Computed values

crystal  space group  system  experimental value  theory  result
(0001) ZnMn2O6 surface  P-31m  -  -  r2SCAN+U+rVV10  workfunction 7.3 eV
Ca3V2O8  R-3m  -  -  r²SCAN  volume 14 Å³/atom
heterosite FePO4  -  -  -  r2SCAN+U  computed band gap 2.8 eV
BiInTeO6  P-31c  -  -  r²SCAN  formation energy per atom -1.4 eV per atom
Hg2BeTe3  Cmc2_1  -  -  SCAN  formation energy per atom -0.2 eV per atom
SrZn2O3  Immm  -  -  r2SCAN+rVV10  formation energy per atom -2.1 eV per atom
Rb2CuF5  P4/mmm  -  -  r²SCAN  shear modulus G 17 GPa; Young's modulus of elasticity 43 GPa
BiZrO3F  P-1  -  -  r2SCAN+rVV10  crystal density 6.96 g/cm³; E_hull (compound itself excluded from the hull) 94 meV/atom; atomisation energy per atom 5.81 eV per atom
(131) SmNiSi3 surface  Cmmm  -  -  r²SCAN  r2SCAN molecular adsorption energy of CH4 -0.23 eV
Fe3O4  Cmcm  -  Fe3O4 (Fd-3m): density = 5.18 g/cm³ (298 K)  r2SCAN+U  crystal density 5.56 g/cm³; E_hull (compound itself excluded from the hull) 91 meV/atom
Cd3BeSe4  I-42m  -  -  G₀W₀@r2SCAN (with r2SCAN's spin-orbit coupling added)  computed Eg^dir (G0W0+SOC) 2.23 eV; computed G0W0+SOC direct–fundamental gap difference 0.00 eV
monoclinic WO3  P21/c  (10-2) surface  -  r2SCAN+rVV10  specific surface energy 0.9 J/m^2
(010) FeRh4Si2 surface  Pnma  -  -  r²SCAN  workfunction 4.8 eV
InZr2S4  Cm  -  -  r2SCAN+rVV10  shear modulus G 22 GPa; Young's modulus of elasticity 55 GPa
Cu2MgSnTe4  I-42m  -  -  derived from HSE06, and from the study of doping limits (r2SCAN+rVV10, against HSE06's band edges)  width of the Fermi-level window between the doping limits 0.45 eV
Cd2ZnS3  Imm2  -  -  DD-r2SCANH with spin-orbit coupling  DD-r2SCANH minimum direct gap minus fundamental gap 0.00 eV
spinel MnRh2O4  -  -  -  r2SCAN+U+rVV10  net magnetization 0.0 μB per atom
CaTe2O5  P2_1/c  -  -  an optimally tuned hybrid (PBE-based, with a spin-orbit correction)  computed energy difference ΔEg between the smallest direct and fundamental band gaps using the optimally tuned (OT) hybrid 0.10 eV
(10-10) LiNiBi2 surface  P-3m1  treated as non-magnetic  -  r²SCAN  specific surface energy 0.6 J/m^2
Mn2Pd5Au5  C2/m  -  -  r²SCAN  crystal density 14.10 g/cm³; E_hull (compound itself excluded from the hull) 9 meV/atom; atomisation energy per atom 3.95 eV per atom; Fermi-level density of states 0.29 per eV per atom
CdBe4Te5  I-4m2  lithium dopant on a beryllium site  -  the study of a defect (r2SCAN+rVV10, against HSE06's band edges)  dopant formation energy ΔEf at EF = E_VBM + Eg/2 -0.28 eV
orthorhombic KMgCl3  -  -  -  r²SCAN  computed direct gap Eg^dir 5.59 eV
MnPd2  Cmmm  -  -  r²SCAN  volume 15 Å³/atom
CuCd2GaSeS3  Cm  -  -  r²SCAN  crystal density 4.90 g/cm³; E_hull (compound itself excluded from the hull) 40 meV/atom; atomisation energy per atom 3.24 eV per atom